Formula, Symmetry, System, Functional, Remark, Electron affinity [eV], experiment
BaNCSCl(010) slab, P21/m, 4.6 Å film, DFT-PBEsol, -, 2.34, -
Zn4MgS5(11-20) slab, R3m, 3.9 Å film, LDA+U, -, 3.51, -
KAgTe, P4/nmm, "(100) surface, 11.8 Å film", r2SCAN+D4, -, 2.40, -
alpha-V2O5(010) slab, Pmmn, 11.6 Å film, DFT-PBEsol, -, 5.44, V2O5 (Pmmn): electron affinity = 6.46 eV
Si3C(11-20) slab, P3m1, 3.4 Å film, PBE+D3(BJ), -, 4.57, -
anatase (TiO2), -, "(110) face, 5.3 Å film", DFT-PBEsol, -, 4.36, "TiO2 (anatase, I41/amd): electron affinity = 4.1 eV (conduction band minimum relative to vacuum)"
MgCaGe(110) slab, F-43m, 4.8 Å film, WC, -, 1.97, -
Sc2GaN3, P-3m1, "(10-10) surface, 5.4 Å film", DFT-PBEsol, -, 3.27, -
Pt3S2Se4, C2/m, "sheet, 1 layer", rev-vdW-DF2, -, 4.62, -
Cd2BaSb2, -, "thin (10-11)-oriented layer, about 7 Å thick (on the ordered crystal's own axes), with Sr for the outermost Ba", AM05, -, 3.39, -
GaBAl2As2Sb2, Cm, "(010) surface, 10.0 Å film", DFT-r2SCAN, -, 4.38, -
GeBiSbTe4, R3m, "two-dimensional crystal, 2 layers", DFT-HSE06, doubtful, 4.10, -